1. trigonal Te (P3121), interstitial Zn, in the growth that favours it most, with chemical potentials relative to the elements of -1.07 eV for Zn: r2SCAN+rVV10 with HSE06 band edges (remark: an unsure finite-size correction; a lower state may be missing; not checked against measurements) formation energy in the +2 charge state with the Fermi level at the valence band maximum 1.02 eV, formation energy in the +1 charge state with the Fermi level at the valence band maximum 1.51 eV, formation energy in the 0 charge state with the Fermi level at the valence band maximum 1.83 eV, energy of defect formation with the Fermi level at the gap centre 1.63 eV
2. diamond-cubic germanium (Fd-3m, #227), substitutional As (As_Ge), under the most favourable growth conditions for the dopant, Δμ_As = -0.12 eV and Δμ_Ge = 0 eV relative to the elemental phases: r2SCAN with HSE06 band edges + a hydrogenic model with r2SCAN's band mass (remark: an unsure finite-size correction; not converged with the cell's size; not checked against measurements) formation energy in the 0 charge state with the Fermi level at the valence band maximum 0.94 eV
3. CuAu-ordered GaAlAs2 (P-4m2, #115), Ga-site Sn (Sn_Ga), ordered alloy, under the most favorable growth conditions for the defect, Δμ_Sn = -0.14 eV and Δμ_Ga = -0.9 eV relative to the elemental phases: r2SCAN with HSE06 band edges (remark: not checked against measurements) formation energy in the +1 charge state with the Fermi level at the valence band maximum -0.65 eV, formation energy in the -1 charge state with the Fermi level at the valence band maximum 3.13 eV, energy of defect formation with the Fermi level at the gap centre 0.28 eV
4. alpha-quartz silica (P3221, #154), interstitial Cu atom (Cu_i), best-case growth conditions for incorporation, μ_Cu = 0 eV with the elemental standard state as zero: r2SCAN with HSE06 band edges (remark: a lower state may be missing; not checked against measurements) formation energy in the +1 charge state with the Fermi level at the valence band maximum -1.67 eV, formation energy in the 0 charge state with the Fermi level at the valence band maximum 4.66 eV, formation energy in the -1 charge state with the Fermi level at the valence band maximum 10.49 eV, energy of defect formation with the Fermi level at the gap centre 2.22 eV
5. 4H-silicon carbide, C-site Na (Na_C), at the 2b Wyckoff position, CN = 4 (Si), d_avg = 1.88 Å, growth conditions most favourable for incorporation, Δμ(Na) = -0.14 eV, Δμ(C) = -0.59 eV, zero = pure element: r2SCAN with HSE06 band edges (remark: not converged with the cell's size; an unsure finite-size correction; not checked against measurements) formation energy in the +3 charge state with the Fermi level at the valence band maximum 4.26 eV
6. 2H-molybdenum ditelluride, Te-site Sn (Sn_Te), under the most favourable growth conditions for the dopant, Δμ_Sn = -0.21 eV and Δμ_Te = -0.35 eV relative to the elemental phases: r2SCAN+rVV10 with HSE06 band edges (remark: not checked against measurements) formation energy in the 0 charge state with the Fermi level at the valence band maximum 1.90 eV, formation energy in the -1 charge state with the Fermi level at the valence band maximum 2.54 eV, formation energy in the -2 charge state with the Fermi level at the valence band maximum 3.51 eV, energy of defect formation with the Fermi level at the gap centre 1.90 eV
7. In3AlAs4 (P-43m, #215), interstitial W atom (W_i), alloy with ordered site occupancies, growth conditions best suited to forming the defect, μ_W − μ_W(elemental) = 0 eV: r2SCAN+rVV10 with HSE06 band edges (remark: a lower state may be missing; not checked against measurements) formation energy in the +3 charge state with the Fermi level at the valence band maximum 3.44 eV, formation energy in the +2 charge state with the Fermi level at the valence band maximum 3.86 eV, formation energy in the +1 charge state with the Fermi level at the valence band maximum 4.52 eV, formation energy in the 0 charge state with the Fermi level at the valence band maximum 5.54 eV, formation energy in the -1 charge state with the Fermi level at the valence band maximum 6.94 eV, energy of defect formation with the Fermi level at the gap centre 4.90 eV
8. tungsten trioxide (WO3) (P21/c, #14), O-site F (F_O), 2-fold W-coordinated 4e site, d_avg = 1.91 Å, growth conditions minimizing the formation energy, μ_F = -3.08 eV and μ_O = -2.3 eV with the elemental references set to zero: r2SCAN with HSE06 band edges (remark: not checked against measurements) formation energy in the +1 charge state with the Fermi level at the valence band maximum -3.03 eV, energy of defect formation with the Fermi level at the gap centre -1.47 eV
9. zinc-blende InSb (F-43m), As on In's site, in the growth that favours it most, with chemical potentials relative to the elements of -0.32 eV for As and -0.41 eV for In: r2SCAN+rVV10 with HSE06 band edges (remark: an unsure finite-size correction; not checked against measurements) formation energy in the 0 charge state with the Fermi level at the valence band maximum 1.60 eV, formation energy in the -1 charge state with the Fermi level at the valence band maximum 2.78 eV
10. 2H-MoSe2 (P63/mmc), Ga on Mo's site, in the growth that favours it most, with chemical potentials relative to the elements of -1.74 eV for Ga and -2.27 eV for Mo: r2SCAN+rVV10 with HSE06 band edges (remark: not checked against measurements) formation energy in the +1 charge state with the Fermi level at the valence band maximum 3.70 eV, formation energy in the 0 charge state with the Fermi level at the valence band maximum 3.38 eV, formation energy in the -1 charge state with the Fermi level at the valence band maximum 3.91 eV, formation energy in the -2 charge state with the Fermi level at the valence band maximum 4.89 eV, formation energy in the -3 charge state with the Fermi level at the valence band maximum 6.24 eV, energy of defect formation with the Fermi level at the gap centre 3.22 eV
11. monoclinic gallium oxide, O-site C (C_O), 4i site, CN = 3 (Ga), d_avg = 1.87 Å, optimal growth limit for incorporation, with μ_C − μ_C(elemental) = 0 eV and μ_O − μ_O(elemental) = -3.37 eV: r2SCAN with HSE06 band edges (remark: not checked against measurements) formation energy in the +3 charge state with the Fermi level at the valence band maximum -2.06 eV, formation energy in the +2 charge state with the Fermi level at the valence band maximum -0.29 eV, formation energy in the +1 charge state with the Fermi level at the valence band maximum 1.54 eV, formation energy in the 0 charge state with the Fermi level at the valence band maximum 3.50 eV, formation energy in the -1 charge state with the Fermi level at the valence band maximum 6.94 eV, formation energy in the -2 charge state with the Fermi level at the valence band maximum 11.94 eV
12. ZB gallium arsenide, interstitial Fe atom (Fe_i), best-case growth conditions for incorporation, μ_Fe = 0 eV with the elemental standard state as zero: r2SCAN with HSE06 band edges (remark: a lower state may be missing; not checked against measurements) formation energy in the +2 charge state with the Fermi level at the valence band maximum 1.59 eV, formation energy in the +1 charge state with the Fermi level at the valence band maximum 1.73 eV, formation energy in the 0 charge state with the Fermi level at the valence band maximum 2.75 eV, formation energy in the -1 charge state with the Fermi level at the valence band maximum 5.02 eV, energy of defect formation with the Fermi level at the gap centre 2.40 eV
13. tetragonal zirconia, Zr-site Bi (Bi_Zr), under the most favourable growth conditions for the dopant, Δμ_Bi = -1.56 eV and Δμ_Zr = -8.96 eV relative to the elemental phases: r2SCAN with HSE06 band edges (remark: not checked against measurements) formation energy in the +1 charge state with the Fermi level at the valence band maximum -0.83 eV, formation energy in the 0 charge state with the Fermi level at the valence band maximum 1.45 eV, formation energy in the -1 charge state with the Fermi level at the valence band maximum 3.52 eV, energy of defect formation with the Fermi level at the gap centre 0.67 eV
14. wurtzite cadmium sulfide, Cd-site Sb (Sb_Cd), under the most favourable growth conditions for the dopant, Δμ_Sb = 0 eV and Δμ_Cd = -1.04 eV relative to the elemental phases: r2SCAN+rVV10 with HSE06 band edges + a hydrogenic model with r2SCAN's band mass (remark: not checked against measurements) formation energy in the 0 charge state with the Fermi level at the valence band maximum 1.97 eV
15. zinc-blende AlP (F-43m), Ge on P's site, in the growth that favours it most, with chemical potentials relative to the elements of 0 eV for Ge and -1.49 eV for P: r2SCAN with HSE06 band edges (remark: not checked against measurements) formation energy in the +3 charge state with the Fermi level at the valence band maximum 1.48 eV, formation energy in the +1 charge state with the Fermi level at the valence band maximum 0.86 eV, formation energy in the 0 charge state with the Fermi level at the valence band maximum 1.27 eV, formation energy in the -1 charge state with the Fermi level at the valence band maximum 2.24 eV, energy of defect formation with the Fermi level at the gap centre 1.10 eV
16. monoclinic HfO2 (P21/c), interstitial Mo, with the pure elements as reservoirs: HSE06 (remark: a lower state may be missing; a hybrid suits this metal reservoir poorly; not checked against measurements) formation energy in the +1 charge state with the Fermi level at the valence band maximum 1.91 eV, formation energy in the 0 charge state with the Fermi level at the valence band maximum 6.31 eV
17. zinc-blende GeSi (F-43m, #216), Ge-site N (N_Ge), under the most favourable growth conditions for the dopant, Δμ_N = -2.23 eV and Δμ_Ge = 0 eV relative to the elemental phases: r2SCAN with HSE06 band edges (remark: not converged with the cell's size; not checked against measurements) formation energy in the -2 charge state with the Fermi level at the valence band maximum 5.95 eV
18. zinc-blende GaSb (F-43m), interstitial Ru, in the growth that favours it most, with chemical potentials relative to the elements of -0.71 eV for Ru: r2SCAN+rVV10 with HSE06 band edges (remark: an unsure finite-size correction; a lower state may be missing; not checked against measurements) formation energy in the +2 charge state with the Fermi level at the valence band maximum 3.55 eV, formation energy in the 0 charge state with the Fermi level at the valence band maximum 3.17 eV, formation energy in the -1 charge state with the Fermi level at the valence band maximum 4.20 eV, formation energy in the -2 charge state with the Fermi level at the valence band maximum 5.39 eV, energy of defect formation with the Fermi level at the gap centre 3.17 eV
19. Aurivillius-phase SrBi2Ta2O9 (Cmc21), Ga on Bi's site, in the growth that favours it most, with chemical potentials relative to the elements of -3.57 eV for Ga and -1.73 eV for Bi: r2SCAN with HSE06 band edges (remark: not checked against measurements) formation energy in the 0 charge state with the Fermi level at the valence band maximum 1.40 eV, energy of defect formation with the Fermi level at the gap centre 1.40 eV
20. B-tantalum pentoxide, interstitial Au atom (Au_i), best-case growth conditions for incorporation, μ_Au = 0 eV with the elemental standard state as zero: r2SCAN with HSE06 band edges (remark: a lower state may be missing; an unsure finite-size correction; not checked against measurements) formation energy in the +5 charge state with the Fermi level at the valence band maximum -5.41 eV, formation energy in the +4 charge state with the Fermi level at the valence band maximum -4.16 eV
21. B3 aluminum arsenide, Al-site Sr (Sr_Al), Δμi = 0 for all elements, relative to the elemental phases: HSE06 (remark: not converged with the cell's size; not checked against measurements) formation energy in the +1 charge state with the Fermi level at the valence band maximum 1.30 eV
22. trigonal yttrium oxyfluoride, Y-site As (As_Y), under the most favourable growth conditions for the dopant, Δμ_As = 0 eV and Δμ_Y = -6.44 eV relative to the elemental phases: r2SCAN with HSE06 band edges (remark: not checked against measurements) formation energy in the +2 charge state with the Fermi level at the valence band maximum -3.49 eV, formation energy in the +1 charge state with the Fermi level at the valence band maximum -0.81 eV, formation energy in the 0 charge state with the Fermi level at the valence band maximum 1.45 eV, formation energy in the -1 charge state with the Fermi level at the valence band maximum 6.39 eV, formation energy in the -2 charge state with the Fermi level at the valence band maximum 11.11 eV, energy of defect formation with the Fermi level at the gap centre 1.45 eV
23. rutile titanium dioxide (P42/mnm, #136), Ti-site Ba (Ba_Ti), under the most favourable growth conditions for the dopant, Δμ_Ba = -6.29 eV and Δμ_Ti = -7.76 eV relative to the elemental phases: r2SCAN with HSE06 band edges (remark: not converged with the cell's size; not checked against measurements) formation energy in the 0 charge state with the Fermi level at the valence band maximum 6.60 eV, formation energy in the -2 charge state with the Fermi level at the valence band maximum 8.94 eV, energy of defect formation with the Fermi level at the gap centre 5.56 eV
24. gamma-indium monoselenide (R3m, #160), Se-site Ge (Ge_Se), site 3a, first shell 3 × In at 2.65 Å on average, in the dopant's best-case growth limit, with Ge at 0 eV and Se at -1.31 eV versus their elemental reference phases: r2SCAN+rVV10 with HSE06 band edges (remark: not checked against measurements) formation energy in the -1 charge state with the Fermi level at the valence band maximum 2.27 eV, formation energy in the -2 charge state with the Fermi level at the valence band maximum 3.37 eV, energy of defect formation with the Fermi level at the gap centre 1.69 eV
25. GeSi3 (P-4m2), Mn on Si's site, an ordered alloy, on the 2g site with 2 Si + 2 Ge neighbours at a mean 2.38 Å, in the growth that favours it most, with chemical potentials relative to the elements of -0.83 eV for Mn and 0 eV for Si: r2SCAN with HSE06 band edges (remark: not checked against measurements) formation energy in the +1 charge state with the Fermi level at the valence band maximum 2.34 eV, formation energy in the 0 charge state with the Fermi level at the valence band maximum 2.60 eV, formation energy in the -1 charge state with the Fermi level at the valence band maximum 3.20 eV, energy of defect formation with the Fermi level at the gap centre 2.60 eV
26. 1T-hafnium disulfide, interstitial P atom (P_i), best-case growth conditions for incorporation, μ_P = 0 eV with the elemental standard state as zero: r2SCAN+rVV10 with HSE06 band edges (remark: a lower state may be missing; not checked against measurements) formation energy in the +1 charge state with the Fermi level at the valence band maximum 1.54 eV, formation energy in the 0 charge state with the Fermi level at the valence band maximum 3.27 eV, formation energy in the -1 charge state with the Fermi level at the valence band maximum 4.31 eV
27. wurtzite gallium nitride, Ga-site Cu (Cu_Ga), under the most favourable growth conditions for the dopant, Δμ_Cu = -0.05 eV and Δμ_Ga = -0.27 eV relative to the elemental phases: r2SCAN with HSE06 band edges (remark: not checked against measurements) formation energy in the +1 charge state with the Fermi level at the valence band maximum 3.36 eV, formation energy in the 0 charge state with the Fermi level at the valence band maximum 4.06 eV, formation energy in the -1 charge state with the Fermi level at the valence band maximum 5.56 eV, formation energy in the -2 charge state with the Fermi level at the valence band maximum 8.36 eV, energy of defect formation with the Fermi level at the gap centre 3.96 eV
28. indium gallium zinc oxide (ZnInGaO4) (R3m, #160), Zn-site Cr (Cr_Zn), under the most favourable growth conditions for the dopant, Δμ_Cr = -1.77 eV and Δμ_Zn = -0.21 eV relative to the elemental phases: r2SCAN with HSE06 band edges (remark: not checked against measurements) formation energy in the +2 charge state with the Fermi level at the valence band maximum -4.02 eV, formation energy in the +1 charge state with the Fermi level at the valence band maximum -1.76 eV, energy of defect formation with the Fermi level at the gap centre -0.99 eV
29. diamond cubic silicon (Fd-3m, #227), substitutional Er (Er_Si), Δμi = 0 for all elements, relative to the elemental phases: HSE06 (remark: not converged with the cell's size; the guest's 4f shell is frozen; not checked against measurements) formation energy in the +1 charge state with the Fermi level at the valence band maximum 2.24 eV, formation energy in the 0 charge state with the Fermi level at the valence band maximum 2.60 eV
30. α-silicon nitride, Si-site Zr (Zr_Si), Wyckoff position 6c, coordinated by 4 N at an average distance of 1.74 Å, most favourable growth conditions, Δμ_Zr = -2.88 eV and Δμ_Si = -1.6 eV relative to the elemental phases: r2SCAN with HSE06 band edges (remark: not converged with the cell's size; an unsure finite-size correction; not checked against measurements) formation energy in the -3 charge state with the Fermi level at the valence band maximum 18.17 eV, formation energy in the -4 charge state with the Fermi level at the valence band maximum 24.02 eV
31. cuprite cuprous oxide, interstitial Zn atom (Zn_i), best-case growth conditions for incorporation, μ_Zn = -1.71 eV with the elemental standard state as zero: r2SCAN with HSE06 band edges (remark: a lower state may be missing; the guest may have taken a host atom's site; not checked against measurements) formation energy in the +2 charge state with the Fermi level at the valence band maximum 2.00 eV
32. α-germanium telluride (R3m, #160), Ge-site Bi (Bi_Ge), under the most favourable growth conditions for the dopant, Δμ_Bi = -0.68 eV and Δμ_Ge = 0 eV relative to the elemental phases: r2SCAN+rVV10 with HSE06 band edges (remark: not checked against measurements) formation energy in the +1 charge state with the Fermi level at the valence band maximum 0.49 eV, energy of defect formation with the Fermi level at the gap centre 0.85 eV